Calculated properties

C40H24CuN6O6 (P-1) was studied in HSE06, where its largest absolute integrated magnetization in any Cu atomic sphere equals 0.71 μ_B.